harmonic transition-state theory on r²SCAN+rVV10//rev-vdW-DF2 run on reaction Mo((CH3)3CN)2(N(CH3)2)2* → Mo((CH3)3CN)2(N(CH3)2)* + N(CH3)2* on Si-terminated tetragonal MoSi2(112) precovered with 1.8 (CH3)3CN per nm², surface cell area 1.65 nm² (remark: the same calculation in rev-vdW-DF2 missed its lab check on clean surfaces' barriers; the surface itself rearranges; the barrier may be far too high, as the path may not begin at the reactant's lowest pose; the layer rearranges into a higher form than its reference, and a lower one may exist; may be too fast, as any rise to the separated fragments isn't counted) finished: log10 of the forward rate constant in s⁻¹ (200 °C) = 1.8, log10 of the forward rate constant in s⁻¹ (300 °C) = 3.8, log10 of the forward rate constant in s⁻¹ (400 °C) = 5.1
harmonic transition-state theory on RPBE//rev-vdW-DF2 run on the reaction H2* → 2 H* on Al/Cu-terminated η2-CuAl(001) (axes b < c < a) finished: log10 of the forward rate constant in s⁻¹ (200 °C) = 4.7, log10 of the forward rate constant in s⁻¹ (300 °C) = 5.7, log10 of the forward rate constant in s⁻¹ (400 °C) = 6.3, log10 of the backward rate constant in s⁻¹ (300 °C, per site at unit coverages) = 5.8, log10 of the reaction probability per collision from the gas (300 °C) = -6.9
harmonic transition-state theory on optB88-vdW//rev-vdW-DF2 run on MoF₆* → MoF₅* + F* on Mo(321) precovered with 7.2 CO/nm², surface cell area 1.11 nm² (remark: the same calculation in rev-vdW-DF2 missed its lab check on clean surfaces' barriers; the layer rearranges into a higher form than its reference, and a lower one may exist; an adsorbed state may be short-lived; may be too fast, as any rise to the separated fragments isn't counted) finished: log10 of the forward rate constant in s⁻¹ (200 °C) = 9.2, log10 of the forward rate constant in s⁻¹ (300 °C) = 9.4, log10 of the forward rate constant in s⁻¹ (400 °C) = 9.6
harmonic transition-state theory on r²SCAN+rVV10//rev-vdW-DF2 run on decomposition of adsorbed cyclo[CH₂CH₂CH₂CHCH₂CH₂CHCH] to adsorbed 1,5-cyclooctadiene and adsorbed H on Rh(100), cod: 1,5-cyclooctadiene (remark: the same calculation in rev-vdW-DF2 missed its lab check on barriers) finished: log10 of the forward rate constant in s⁻¹ (200 °C) = 9.2, log10 of the forward rate constant in s⁻¹ (300 °C) = 10.0, log10 of the forward rate constant in s⁻¹ (400 °C) = 10.5, log10 of the backward rate constant in s⁻¹ (300 °C, per site at unit coverages) = 5.8
harmonic transition-state theory on RPBE//rev-vdW-DF2 run on elementary step RuCl₂(CO)₃* + AlH₃* → RuCl(CO)₃* + AlH₃Cl* on Al/Ru-terminated RuAl(110) (remark: a much lower path may exist; the path's real top is probably higher; only an estimate, as no saddle converged) finished: log10 of the forward rate constant in s⁻¹ (200 °C, per site at unit coverages) = -10.8, log10 of the forward rate constant in s⁻¹ (300 °C, per site at unit coverages) = -6.5, log10 of the forward rate constant in s⁻¹ (400 °C, per site at unit coverages) = -3.6, log10 of the backward rate constant in s⁻¹ (300 °C, per site at unit coverages) = -9.3
harmonic transition-state theory on r²SCAN+rVV10//rev-vdW-DF2 run on the reaction Ir(C2H4)2(acac)* → Ir(CH3C(O)CC(CH3)O)(C2H4)2* + H* on Ir(111) precovered with 5.6 CO per nm², 1.61 nm² cell, acac: acetylacetonate (remark: the same calculation in rev-vdW-DF2 missed its lab check on clean surfaces' barriers; the barrier may be too high, as the path starts above the reactants' lowest state; may be too fast, as any rise to the separated fragments isn't counted) finished: log10 of the forward rate constant in s⁻¹ (200 °C) = 5.5, log10 of the forward rate constant in s⁻¹ (300 °C) = 6.7, log10 of the forward rate constant in s⁻¹ (400 °C) = 7.6, log10 of the reaction probability per collision from the gas (300 °C, if the layer doesn't block it) = 0.0
harmonic transition-state theory on rev-vdW-DF2 run on reaction HI* → H* + I* on Ru(0001) precovered with 1.3 PhEt per nm², 1.59 nm² cell, PhEt: ethylbenzene (remark: this method missed its lab check on clean surfaces' barriers) finished: log10 of the forward rate constant in s⁻¹ (200 °C) = 11.0, log10 of the forward rate constant in s⁻¹ (300 °C) = 11.4, log10 of the forward rate constant in s⁻¹ (400 °C) = 11.6, log10 of the backward rate constant in s⁻¹ (300 °C, per site at unit coverages) = -7.2
harmonic transition-state theory on RPBE//rev-vdW-DF2 run on CH₂NH₂(ads) → CH₂(ads) + NH₂(ads) on Al/Cu-terminated θ CuAl₂(101) finished: log10 of the forward rate constant in s⁻¹ (200 °C) = 1.7, log10 of the forward rate constant in s⁻¹ (300 °C) = 3.9, log10 of the forward rate constant in s⁻¹ (400 °C) = 5.5, log10 of the backward rate constant in s⁻¹ (300 °C, per site at unit coverages) = -1.0
harmonic transition-state theory on rev-vdW-DF2 run on Co(CO)₃(NO)_ad → Co(CO)₂(NO)_ad + CO_ad on Co-precovered CoSi₂(111) (Si-term., 5.4 Co_ad/nm²), surface cell area 1.12 nm² (remark: this method missed its lab check on clean surfaces' barriers; an adsorbed state may be short-lived; it may split as it lands; no saddle was found on the path; may be too fast, as any rise to the separated fragments isn't counted) finished: log10 of the forward rate constant in s⁻¹ (200 °C) = 12.6, log10 of the forward rate constant in s⁻¹ (300 °C) = 12.8, log10 of the forward rate constant in s⁻¹ (400 °C) = 12.9
harmonic transition-state theory on r²SCAN+rVV10//rev-vdW-DF2 run on dissociation of adsorbed CH₃OH into adsorbed CH₂OH and H on Si/Ti-terminated C54 TiSi₂(131) (a < b < c setting) (remark: the same calculation in rev-vdW-DF2 missed its lab check on barriers; the barrier may be too low, as DFT didn't follow the whole path) finished: log10 of the forward rate constant in s⁻¹ (200 °C) = 1.3, log10 of the forward rate constant in s⁻¹ (300 °C) = 3.1, log10 of the forward rate constant in s⁻¹ (400 °C) = 4.3, log10 of the backward rate constant in s⁻¹ (300 °C, per site at unit coverages) = 6.1, log10 of the reaction probability per collision from the gas (300 °C) = -0.9
harmonic transition-state theory on rev-vdW-DF2 run on dissociation of adsorbed AlCl₃ into AlCl₂* and Cl* on the Al/Ni-terminated (110) surface of NiAl at an EtCp precoverage of 3.0 nm⁻², surface cell area 1.64 nm² (remark: this method missed its lab check on clean surfaces' barriers; may be too fast, as any rise to the separated fragments isn't counted) finished: log10 of the forward rate constant in s⁻¹ (200 °C) = 6.9, log10 of the forward rate constant in s⁻¹ (300 °C) = 7.9, log10 of the forward rate constant in s⁻¹ (400 °C) = 8.6
harmonic transition-state theory on r²SCAN+rVV10//rev-vdW-DF2 run on the reaction CH3C(O)CHCHCHCH* + O* → CH2C(O)CHCHCHCH* + OH* on Pt(111) (remark: the same calculation in rev-vdW-DF2 missed its lab check on barriers; the barrier may be too low, as DFT didn't follow the whole path) finished: log10 of the forward rate constant in s⁻¹ (200 °C, per site at unit coverages) = 1.2, log10 of the forward rate constant in s⁻¹ (300 °C, per site at unit coverages) = 3.0, log10 of the forward rate constant in s⁻¹ (400 °C, per site at unit coverages) = 4.2, log10 of the backward rate constant in s⁻¹ (300 °C, per site at unit coverages) = 3.2
harmonic transition-state theory on r²SCAN+rVV10//rev-vdW-DF2 run on reaction Ni(tmeda)Cl2* → Ni(tmeda)Cl* + Cl* on Ni/Si-terminated NiSi(111) precovered with 5.2 CH3 per nm², 1.54 nm² cell, tmeda: tetramethylethylenediamine (remark: the same calculation in rev-vdW-DF2 missed its lab check on clean surfaces' barriers; DFT didn't follow the whole path; may be too fast, as any rise to the separated fragments isn't counted; may be bound too weakly, as this method favours another spin) finished: log10 of the forward rate constant in s⁻¹ (200 °C) = 5.3, log10 of the forward rate constant in s⁻¹ (300 °C) = 6.6, log10 of the forward rate constant in s⁻¹ (400 °C) = 7.6, log10 of the reaction probability per collision from the gas (300 °C, if the layer doesn't block it) = -10.4
harmonic transition-state theory on r²SCAN+rVV10//rev-vdW-DF2 run on Hf(NH₂)I* fragmentation step giving HfI* + NH₂* on a HfN(100) slab with an Hf/N mixed termination (remark: the same calculation in rev-vdW-DF2 missed its lab check on barriers) finished: log10 of the forward rate constant in s⁻¹ (200 °C) = -4.7, log10 of the forward rate constant in s⁻¹ (300 °C) = -1.6, log10 of the forward rate constant in s⁻¹ (400 °C) = 0.5, log10 of the backward rate constant in s⁻¹ (300 °C, per site at unit coverages) = 9.9
harmonic transition-state theory on r²SCAN+rVV10//rev-vdW-DF2 run on the reaction MoBr3* → MoBr2* + Br* on Si-terminated Mo3Si(110) precovered with 17.7 Si per nm², 1.35 nm² cell (remark: the same calculation in rev-vdW-DF2 missed its lab check on clean surfaces' barriers; the surface itself rearranges; an adsorbed state may be short-lived; the search may have missed a lower arrangement of the layer) finished: log10 of the forward rate constant in s⁻¹ (200 °C) = 11.2, log10 of the forward rate constant in s⁻¹ (300 °C) = 11.4, log10 of the forward rate constant in s⁻¹ (400 °C) = 11.5